a free-standing (001) film of 6 cation layers cut from tetragonal (P42/nmc) ZrO2, indexed on a 3.6 × 3.6 × 5.2 Å cell, with 1 HCl taken up on each face per 26 Å² cell by PBEsol on r²SCAN+rVV10 geometries (remark: not checked against measurements; the film left that phase as it relaxed, and what it became depends on the search) -> slab energy in excess of the bulk crystal and free HCl at 0 K, divided by the total area of both surfaces 0.240 J/m2, excess energy over the bulk monoclinic (P21/c) polymorph and free HCl molecules at 0 K 143.1 meV per cation, energy of adsorption on the initially bare film, per HCl (negative when energetically favoured) -1.797 eV
unsupported 8-cation-layer HfO2 (100) slab cleaved from the tetragonal P42/nmc phase, Miller indices referred to a 3.6 × 3.6 × 5.2 Å cell, clean surface by r²SCAN+rVV10 (remark: not checked against measurements; the film left that phase as it relaxed, and what it became depends on the search) -> surface excess energy per unit area relative to the parent crystal, averaged over both sides 1.642 J/m2, ΔE vs. bulk monoclinic (P21/c) 598.8 meV per cation, vacuum-level difference ΔE_vac between the two sides (absolute value) 0.00 eV
substrate-free Hf0.5Zr0.5O2 film with a thickness of 2 cation layers, cut parallel to the (111) plane of the polar Pca21 crystal, polar c axis, alternating Hf and Zr planes, relaxed in-plane lattice parameters, as-cut areas used, clean surfaces labeled by the as-cut polarization by r²SCAN on r²SCAN+rVV10 geometries (remark: not checked against measurements; the film left that phase as it relaxed, and what it became depends on the search) -> surface excess energy per unit area relative to the parent crystal, averaged over both sides 0.954 J/m2, ΔE vs. bulk monoclinic (P21/c) 730.0 meV per cation, E_vac(P+ face) − E_vac(P− face) -0.39 eV